Calculated properties

Compound & Case & Theory & Remark & Result \\
\hline
amorphous In-Zn-O with In:Zn = 2:1 & O atom (bonded to 1 In and 3 Zn; 3.36 Å from the defect) at interstitial H (charge +1; as a hydroxyl; nearest metals Zn at 2.4 Å, Zn at 2.5 Å, Zn at 2.5 Å, In at 2.8 Å and Zn at 2.9 Å) & HSE06 on r2SCAN geometries & such values missed their lab check; a learned potential made the glass & oxygen-17 quadrupolar coupling C_Q -1.44 MHz \\
amorphous In-Zn oxide (In:Zn = 1:5) & O atom (bonded to 4 Zn; 3.54 Å from the defect) at an O vacancy holding one H (charge +1; as H on metal; the missing O was bonded to 1 In and 3 Zn; nearest metals Zn at 2.1 Å, Zn at 2.2 Å, Zn at 2.4 Å, In at 2.4 Å and Zn at 3.1 Å) & HSE06 on r2SCAN geometries & such values missed their lab check; a learned potential made the glass; the sign means little, as η is near 1 & oxygen-17 quadrupolar coupling C_Q -2.06 MHz \\
amorphous Ga-Zn-O with Ga:Zn = 5:1 & O atom (of a hydroxyl; neighbours Ga at 1.84 Å (which has 4 O), Ga at 1.95 Å (5 O); H at 0.977 Å; 0.98 Å from the defect) at interstitial H (charge +1; as a hydroxyl; nearest metals Ga at 2.4 Å, Ga at 2.4 Å, Ga at 2.8 Å, Zn at 2.9 Å and Ga at 3.0 Å) & HSE06 on r2SCAN geometries & such values missed their lab check; a learned potential made the glass & oxygen-17 quadrupolar coupling C_Q 7.75 MHz; quadrupolar asymmetry parameter η$_Q$ 0.64 \\
amorphous In-Ga-Zn oxide (In:Ga:Zn = 2:3:1) & O atom (bonded to 2 In, 1 Ga and 1 Zn; 2.96 Å from the defect) at interstitial H (charge +1; as a hydroxyl; nearest metals In at 2.5 Å, In at 2.6 Å, In at 2.8 Å, In at 2.9 Å and Ga at 3.1 Å) & HSE06 on r2SCAN geometries & such values missed their lab check; a learned potential made the glass & oxygen-17 quadrupolar coupling C_Q -1.39 MHz \\
amorphous In-Ga-Zn-O (In:Ga:Zn = 4:1:1) & O atom (bonded to 2 In and 1 Ga; 2.86 Å from the defect) at interstitial H (charge +1; as a hydroxyl; nearest metals In at 2.4 Å, In at 2.6 Å, In at 2.7 Å, Ga at 2.8 Å and Ga at 2.8 Å) & HSE06 on r2SCAN geometries & such values missed their lab check; a learned potential made the glass; includes a lasting rearrangement of the glass & oxygen-17 quadrupolar coupling C_Q 4.40 MHz \\
amorphous In-Zn oxide (In:Zn = 1:2) & O atom (bonded to 2 In and 2 Zn; 2.85 Å from the defect) (the lower in coupling of 2 such) at an O vacancy with two H 4.1 and 4.2 Å away (charge 0; as two H on metals; the missing O was bonded to 4 In; the metals nearest to the vacant site are In at 2.3 Å, In at 2.6 Å, In at 2.6 Å, In at 2.8 Å and Zn at 3.0 Å) & HSE06 on r2SCAN geometries & such values missed their lab check; a learned potential made the glass & oxygen-17 quadrupolar coupling C_Q 2.38 MHz \\
amorphous In-Zn-O with In:Zn = 5:1 & O atom (bonded to 4 In; 2.99 Å from the defect) at an O vacancy with one H 2.3 Å away (charge -1; as H on metal; the missing O was bonded to 1 In and 2 Zn; the metals nearest to the vacant site are Zn at 1.5 Å, Zn at 1.6 Å, In at 1.8 Å, In at 3.0 Å and In at 3.7 Å) & HSE06 on r2SCAN geometries & such values missed their lab check; a learned potential made the glass; it may ionize in a larger cell; metals trap two of the electrons, and in HSE06 such forms are almost never as stable as charge +1 & oxygen-17 quadrupolar coupling C_Q -1.22 MHz \\
amorphous In-Ga-Zn-O (In:Ga:Zn = 2:1:3) & O atom (bonded to 2 In and 2 Zn; 2.39 Å from the defect) at interstitial H (charge -1; as H on metal; nearest metals In at 1.8 Å, Zn at 2.4 Å, Zn at 2.5 Å, In at 2.8 Å and Zn at 3.0 Å) & r2SCAN & such values missed their lab check; a learned potential made the glass; usually not the lowest form at this charge & oxygen-17 quadrupolar coupling C_Q 2.04 MHz; quadrupolar asymmetry parameter η$_Q$ 0.28 \\
amorphous Ga-Zn oxide (Ga:Zn = 1:1) & O atom (bonded to 1 Ga and 2 Zn; 3.31 Å from the defect) at interstitial H (charge +1; as a hydroxyl; nearest metals Zn at 2.5 Å, Ga at 2.5 Å, Zn at 2.5 Å, Zn at 2.6 Å and Ga at 2.8 Å) & LAK on r2SCAN geometries & such values missed their lab check; a learned potential made the glass; includes a lasting rearrangement of the glass & oxygen-17 quadrupolar coupling C_Q 4.83 MHz \\
amorphous In-Ga-O with In:Ga = 1:2 & O atom (bonded to 1 In and 2 Ga; 2.43 Å from the defect) at interstitial H (charge -1; as a hydroxyl; nearest metals Ga at 2.4 Å, Ga at 2.6 Å, In at 2.7 Å, Ga at 2.9 Å and In at 2.9 Å) & HSE06 on r2SCAN geometries & such values missed their lab check; a learned potential made the glass; metals trap two of the electrons, and in HSE06 such forms are almost never as stable as charge +1; includes a lasting rearrangement of the glass & oxygen-17 quadrupolar coupling C_Q 4.46 MHz \\
amorphous In-Ga-Zn-O (In:Ga:Zn = 1:4:1) & O atom (bonded to 3 Ga; 3.71 Å from the defect) at an O vacancy holding one H (charge -1; as H on metal; the missing O was bonded to 2 Ga and 1 Zn; nearest metals Ga at 1.3 Å, Ga at 1.7 Å, Zn at 2.1 Å, Ga at 3.0 Å and Ga at 3.5 Å) & r2SCAN & such values missed their lab check; a learned potential made the glass; metals trap two of the electrons, and in HSE06 such forms are almost never as stable as charge +1 & oxygen-17 quadrupolar coupling C_Q 5.20 MHz; quadrupolar asymmetry parameter η$_Q$ 0.44 \\
amorphous In-Ga-Zn-O (In:Ga:Zn = 10:1:1) & O atom (bonded to 4 In; 3.08 Å from the defect) at an O vacancy holding one H (charge -1; as H on metal; the missing O was bonded to 2 In and 1 Ga; nearest metals In at 1.6 Å, In at 2.1 Å, Ga at 2.4 Å, Zn at 3.6 Å and In at 3.9 Å) & LAK on r2SCAN geometries & such values missed their lab check; a learned potential made the glass; it may ionize in a larger cell; metals trap two of the electrons, and in HSE06 such forms are almost never as stable as charge +1 & oxygen-17 quadrupolar coupling C_Q -2.79 MHz \\
amorphous In-Ga-Zn-O (In:Ga:Zn = 3:2:1) & O atom (bonded to 3 In and 1 Zn; 3.31 Å from the defect) at interstitial H (charge -1; as H on metal; nearest metals Zn at 1.6 Å, In at 1.9 Å, In at 2.8 Å, Ga at 3.1 Å and In at 3.4 Å) & HSE06 on r2SCAN geometries & such values missed their lab check; a learned potential made the glass; usually not the lowest form at this charge; includes a lasting rearrangement of the glass & oxygen-17 quadrupolar coupling C_Q 2.35 MHz \\
low-density non-crystalline InGaZnO$_4$ (mass density 5.24 g/cm³) & O atom (bonded to 1 In and 2 Ga; 3.01 Å from the defect) at an O vacancy holding one H (charge -1; as H on metal; the missing O was bonded to 2 In and 1 Zn; nearest metals In at 1.5 Å, In at 1.8 Å, Zn at 2.1 Å, Ga at 3.3 Å and Zn at 3.5 Å) & LAK on r2SCAN geometries & such values missed their lab check; a learned potential made the glass; it may ionize in a larger cell; metals trap two of the electrons, and in HSE06 such forms are almost never as stable as charge +1 & oxygen-17 quadrupolar coupling C_Q 4.25 MHz \\
amorphous Ga$_2$O$_3$ & O atom (bonded to 3 Ga; 2.47 Å from the defect) at interstitial H (charge -1; as a hydroxyl; nearest metals Ga at 2.4 Å, Ga at 2.4 Å, Ga at 2.6 Å, Ga at 2.6 Å and Ga at 2.6 Å) & LAK on r2SCAN geometries & such values missed their lab check; a learned potential made the glass; metals trap two of the electrons; includes a lasting rearrangement of the glass & oxygen-17 quadrupolar coupling C_Q 6.05 MHz \\
amorphous In-Ga-Zn-O (In:Ga:Zn = 1:2:1) & O atom (bonded to 2 Ga and 1 Zn at 1.85 to 1.96 Å), defect-free, quenched sample 8 & r2SCAN & such values missed their lab check; a learned potential made the glass & oxygen-17 quadrupolar coupling C_Q 5.55 MHz; quadrupolar asymmetry parameter η$_Q$ 0.42 \\